Simulation summary

1. MoReTe₄ (molybdenum rhenium telluride) (P6̄m2, No. 187), pressurized to 1 GPa: GGA-PBE (remark: doubtful) largest spin moment on one atom 0.612 μB
2. Ti₅MnBi₂ intermetallic (I4/mcm, No. 140): GGA-PBE largest spin moment on one atom 0.000 μB
3. rhodochrosite (MnCO₃) (R3̄c, No. 167), (101̄0) plane strained biaxially by -1.5%: PBEsol+U largest spin moment on one atom 4.644 μB; vs observed: unstrained MnCO3 (calcite, R-3c): ordered moment = 5 μB (for Mn)
4. CdMnSeTe (R3m, No. 160): LDA (remark: not the ground state) largest spin moment on one atom 4.146 μB
5. CsGd₂Ag₃Se₅ (cesium gadolinium silver selenide) (Cmcm, No. 63): PBE+U largest spin moment on one atom 6.870 μB
6. Rb₅Co₂FeO₆ (rubidium cobalt iron oxide) (I4̄2d, No. 122): PBE+U largest spin moment on one atom 4.090 μB
7. NaMnH₃ (sodium manganese hydride) (Pm3̄m, No. 221), (111) plane strained biaxially by -1.5%: MS2 (remark: not the ground state) largest spin moment on one atom 3.957 μB
8. NaCr₃Ni₂O₈ (sodium chromium nickel oxide) (Cm, No. 8): r²SCAN largest spin moment on one atom 2.820 μB